First-principles data

AcHgO6I [P312, #149] ((0001) in-plane biaxial strain of -1.5%) was studied in r2SCAN meta-GGA, where its E_strained − E_unstrained equals 4.734 meV/atom and its mean in-plane normal stress in the tension-positive convention equals -3.222 GPa.
Within AM05, Hf2CuC [P6_3/mmc, #194] is found to have a volume per atom of 15.0 Å^3/atom.
Within HSE06+D3, B2Cl3I3 [Pm] (at 3 GPa) is found to have a volume per atom of 27.6 Å^3/atom.
YScIn2N4 [P4mm] (-1% biaxial strain in the (001) plane) was studied in r2SCAN meta-GGA (remark: without LO-TO splitting), where its highest phonon wavenumber at q = 0 (without LO–TO splitting) equals 612 cm-1.
Within AM05+SOC, ZrTiSe3Te [P3m1, #156] is found to have a calculated E_gap of 0.00 eV.
Within r2SCAN meta-GGA, Hf2ZrN [Immm, #71] is found to have a lowest Γ-point phonon frequency excluding acoustic modes (imaginary reported as negative) of 116.5 cm-1.
MgAg2GeSe4 [I-4, #82] was studied in r²SCAN+D3(BJ)-ATM, where its E_form equals -0.53 eV/atom.
HgSc2Se4 [P-42m, #111] was studied in DFT-LDA, where its volume per atom equals 27.2 Å^3/atom.
AlSb (-1% strain applied along the [111] axis) was studied in DFT (PBEsol), where its calculated E_gap equals 1.05 eV. When unstrained AlSb (F-43m) is measured, the band gap is 1.6 eV (300 K).
Within PET-OMAD-S (machine-learned potential), CsBr [P6_3/mmc, #194] (wurtzite-type initial configuration) is found to have a volume per atom of 57.5 Å^3/atom.
ZrO2 [Pca21] was studied in DFT (PBEsol), where its lowest Γ-point phonon frequency excluding acoustic modes (imaginary reported as negative) equals 124.4 cm-1, its mean high-frequency relative permittivity equals 5.523 and its directionally averaged long-wavelength refractive index equals 2.350. In experiments on ZrO2 (phase not stated), the refractive index is 2.2 (at 633 nm). In experiments on ZrO2 (tetragonal, P42/nmc), the electronic permittivity is 4.9 (orientation average).
Within WC, CuAgHgSiTe4 [I-4, #82] is found to have a calculated E_gap of 0.00 eV.